First-principles data

LAK on r²SCAN geometries predicts that an O atom (bonded to 3 Ga; 2.72 Å from the defect) at an O vacancy with one H 3.7 Å away (charge -1; as H on metal; the missing O was bonded to 1 In and 2 Ga; the metals nearest to the vacant site are In at 1.5 Å, In at 2.0 Å, In at 2.4 Å, In at 3.3 Å and Ga at 3.3 Å) in amorphous In-Ga oxide (In:Ga = 1:1) (remark: such values missed their lab check; a learned potential made the glass; it may ionize in a larger cell; metals trap two of the electrons, and in HSE06 such forms are almost never as stable as charge +1) has a ¹⁷O QCC (C_Q) of 5.24 MHz.
r2SCAN meta-GGA gives an O atom (bonded to 3 In and 1 Ga; 3.14 Å from the defect) at interstitial H (charge -1; as a hydroxyl; nearest metals In at 2.5 Å, Ga at 2.6 Å, In at 2.6 Å, In at 2.7 Å and In at 3.3 Å) in non-crystalline In-Ga oxide of metal composition In:Ga = 2:1 (remark: such values missed their lab check; a learned potential made the glass; metals trap two of the electrons, and in HSE06 such forms are almost never as stable as charge +1) a ¹⁷O QCC (C_Q) of -1.50 MHz and an electric field gradient asymmetry parameter of 0.68.
LAK on r²SCAN geometries predicts that an O atom (bonded to 3 In and 1 Ga; 3.07 Å from the defect) at interstitial H (charge -1; as H on metal; nearest metals Ga at 1.5 Å, Ga at 2.7 Å, Ga at 2.9 Å, In at 3.2 Å and Ga at 3.3 Å) in non-crystalline In-Ga oxide of metal composition In:Ga = 1:5 (remark: such values missed their lab check; a learned potential made the glass; usually not the lowest form at this charge; includes a lasting rearrangement of the glass; the sign means little, as η is near 1) has a ¹⁷O QCC (C_Q) of 1.34 MHz.
HSE06 on r²SCAN geometries predicts that an O atom (bonded to 2 In and 2 Zn; 3.03 Å from the defect) at interstitial H (charge -1; as a hydroxyl; nearest metals Zn at 2.4 Å, Ga at 2.6 Å, Zn at 2.6 Å, Ga at 2.7 Å and Zn at 2.8 Å) in amorphous indium gallium zinc oxide with an atomic ratio of In:Ga:Zn = 1:1:4 (remark: such values missed their lab check; a learned potential made the glass; the structure isn't a minimum in HSE06; it may ionize in a larger cell; metals trap two of the electrons, and in HSE06 such forms are almost never as stable as charge +1; includes a lasting rearrangement of the glass) has a ¹⁷O QCC (C_Q) of -2.41 MHz.
LAK on r²SCAN geometries gives an O atom (bonded to 3 Ga; 3.68 Å from the defect) at an O vacancy with two H 2.7 and 4.2 Å away (charge +2; as one H on metal and a hydroxyl; the missing O was bonded to 3 Ga; the metals nearest to the vacant site are Ga at 2.0 Å, Ga at 2.1 Å, Ga at 2.4 Å, Ga at 2.8 Å and Ga at 3.4 Å) in non-crystalline Ga-Zn oxide of metal composition Ga:Zn = 5:1 (remark: such values missed their lab check; a learned potential made the glass) a ¹⁷O QCC (C_Q) of 4.43 MHz.
r2SCAN meta-GGA predicts that an O atom (neighbours In at 2.03 Å (which has 5 O), In at 2.07 Å (6 O), In at 2.14 Å (6 O); 3.11 Å from the defect) at an O vacancy with one H 4.2 Å away (charge +1; as H on metal; the missing O was bonded to 3 In and 1 Zn; the metals nearest to the vacant site are In at 2.0 Å, In at 2.3 Å, In at 2.5 Å, Zn at 2.6 Å and Zn at 2.6 Å) in non-crystalline In-Zn oxide of metal composition In:Zn = 1:1 (remark: such values missed their lab check; a learned potential made the glass) has a ¹⁷O QCC (C_Q) of 5.33 MHz and an electric field gradient asymmetry parameter of 0.55.
r2SCAN meta-GGA gives an O atom (bonded to 2 Ga and 1 Zn; 3.31 Å from the defect) at an O vacancy (charge 0; the missing O was bonded to 1 In and 2 Ga; nearest metals Ga at 1.4 Å, Ga at 1.5 Å, In at 3.3 Å, In at 3.4 Å and Ga at 3.5 Å) in amorphous indium gallium zinc oxide with an atomic ratio of In:Ga:Zn = 1:2:1 (remark: such values missed their lab check; a learned potential made the glass; includes a lasting rearrangement of the glass) a ¹⁷O QCC (C_Q) of 4.11 MHz and an electric field gradient asymmetry parameter of 0.39.
HSE06 on r²SCAN geometries predicts that an O atom (bonded to 1 Ga and 2 Zn at 1.83 to 2.00 Å) in non-crystalline Ga-Zn oxide of metal composition Ga:Zn = 1:2 (quenched sample no. 6, free of defects) (remark: such values missed their lab check; a learned potential made the glass) has a ¹⁷O QCC (C_Q) of 5.05 MHz.
HSE06 on r²SCAN geometries gives an O atom (bonded to 2 Ga and 1 Zn at 1.82 to 1.95 Å) in amorphous In-Ga-Zn oxide (In:Ga:Zn = 1:4:1) (defect-free, quenched sample 4) (remark: such values missed their lab check; a learned potential made the glass) a ¹⁷O QCC (C_Q) of 4.87 MHz.
r2SCAN meta-GGA predicts that an O atom (bonded to 2 In and 1 Ga; to 3 In and 1 Ga without the defect; 3.80 Å from the defect) at interstitial H (charge +1; as a hydroxyl; nearest metals In at 2.5 Å, In at 2.5 Å, In at 2.6 Å, In at 3.1 Å and Ga at 3.3 Å) in amorphous indium gallium zinc oxide with an atomic ratio of In:Ga:Zn = 3:2:1 (remark: such values missed their lab check; a learned potential made the glass) has a ¹⁷O QCC (C_Q) of 2.86 MHz and an electric field gradient asymmetry parameter of 0.41.
LAK on r²SCAN geometries predicts that an O atom (bonded to 3 In; 3.33 Å from the defect) at interstitial H (charge -1; as H on metal; nearest metals In at 1.8 Å, In at 1.9 Å, Zn at 2.2 Å, Zn at 3.5 Å and In at 3.5 Å) in non-crystalline In-Zn oxide of metal composition In:Zn = 5:1 (remark: such values missed their lab check; a learned potential made the glass; usually not the lowest form at this charge) has a ¹⁷O QCC (C_Q) of 5.08 MHz.
HSE06 on r²SCAN geometries predicts that an O atom (bonded to 3 In and 1 Zn; 3.14 Å from the defect) at interstitial H (charge +1; as a hydroxyl; nearest metals In at 2.6 Å, In at 2.7 Å, In at 3.0 Å, In at 3.1 Å and In at 3.1 Å) in non-crystalline In-Zn oxide of metal composition In:Zn = 2:1 (remark: such values missed their lab check; a learned potential made the glass; includes a lasting rearrangement of the glass; the sign means little, as η is near 1) has a ¹⁷O QCC (C_Q) of -2.19 MHz.
HSE06 on r²SCAN geometries gives an O atom (bonded to 4 In at 2.14 to 2.29 Å) (the lower in coupling of 2 such) in In<sub>2</sub>O<sub>3</sub> in the amorphous phase (quenched sample no. 5, free of defects) (remark: such values missed their lab check; a learned potential made the glass) a ¹⁷O QCC (C_Q) of -0.47 MHz.
HSE06 on r²SCAN geometries gives an O atom (bonded to 2 In and 2 Ga; 4.00 Å from the defect) at interstitial H (charge -1; as H on metal; nearest metals In at 1.8 Å, Ga at 2.3 Å, Ga at 2.5 Å, In at 3.0 Å and In at 3.1 Å) in non-crystalline In-Ga oxide of metal composition In:Ga = 1:2 (remark: such values missed their lab check; a learned potential made the glass; usually not the lowest form at this charge) a ¹⁷O QCC (C_Q) of -3.02 MHz.
r2SCAN meta-GGA predicts that an O atom (bonded to 1 In and 2 Ga at 1.85 to 2.18 Å) in non-crystalline In-Ga oxide of metal composition In:Ga = 3:1 (quenched sample no. 7, free of defects) (remark: such values missed their lab check; a learned potential made the glass) has a ¹⁷O QCC (C_Q) of -5.17 MHz and an electric field gradient asymmetry parameter of 0.63.
LAK on r²SCAN geometries gives an O atom (bonded to 1 In and 2 Ga; 2.99 Å from the defect) at an O vacancy (charge 0; the missing O was bonded to 2 In and 1 Zn; nearest metals In at 1.7 Å, In at 1.9 Å, Zn at 2.0 Å, Zn at 2.9 Å and Ga at 3.6 Å) in amorphous indium gallium zinc oxide with an atomic ratio of In:Ga:Zn = 2:1:2 (remark: such values missed their lab check; a learned potential made the glass) a ¹⁷O QCC (C_Q) of 4.02 MHz.